DFT results

[r2SCAN] Lu3BiSb2O6 (C2/m): volume per atom = 17.0 Å^3/atom
[r2SCAN] monoclinic MnCoP4 (P2/m), lattice parameters set to MnRuP4 values: magnetic moment per atom = 0.18 Bohr magnetons per atom
[r2SCAN] trigonal HfZr2SiC4 (P3m1): volume per atom = 14.8 Å^3/atom
[rVV10] orthorhombic ordered Hf3Te0.5Se1.5 (Amm2): frequency of the lowest Γ-point optical mode (negative values denote imaginary frequencies) = 64.91 1/cm
[PET-MAD-S 1.6 (machine-learned potential)] cubic Cs2HgPbCl6 (Fm-3m): compression modulus = 28 GPa
[PBEsol] CdBe7S5Se3 (P3m1), +1.5% biaxial strain in the (0001) plane: total (electronic + ionic) dielectric constant = 8.2
[r2SCAN] NbAg2Au2 (Cm): density of states within about 0.4 eV of the Fermi energy = 0.706 states/eV per atom, Γ-point frequency of the computational cell's topmost phonon branch = 179.6 1/cm, E_mix (ref. NbAu4 and NbAg4, both I4/m) = -60.48 meV per atom
[LAK] orthorhombic Y2ScAlN4 (Pmmm): calculated smallest direct gap = 1.020 eV
[evGW0@r2SCAN] rhombohedral CsIF6 (R-3): calculated smallest direct gap = 7.393 eV
[PBEsol+D3] GaAl2P2Sb (I-4m2): formation enthalpy = -0.30 eV per atom
[r2SCAN0] rhombohedral SrThI6 (R-3): calculated smallest direct gap = 5.228 eV
[r2SCAN] tetragonal MnCo2Pd (P4mm), at 9 GPa: lattice constant a = 2.720 Å, unit cell dimension c = 6.591 Å, volumetric mass density = 9.510 g/cm3, average nearest-neighbor distance = 2.453 Å, d_min(Co–first shell) = 2.339 Å, largest Co–ligand distance in the first coordination shell = 2.965 Å
[r2SCAN+SOC] HfNbW2C4 (Cmmm): calculated bandgap energy = 0.00 eV
[LDA] trigonal Pb3Sn3S4Se2 (P3m1), +2% [0001] uniaxial strain, lateral dimensions fixed: strain energy per atom = 2.259 meV per atom, uniaxial stress (+ tensile, − compressive) = 1.355 GPa
[r2SCAN] orthorhombic VRuCuAu (Pmmm) (remark: doubtful): density of states within about 0.2 eV of the Fermi energy = 0.415 states/eV per atom, average band velocity magnitude at EF = 3.322 10⁵ m/s, near-EF spin polarization = 73.23 %, largest single-site spin moment (m_max) = 1.528 Bohr magnetons
[HISS] orthorhombic SrCaIr4Ge4 (Cmmm): density of states within about 0.2 eV of the Fermi energy = 0.196 states/eV per atom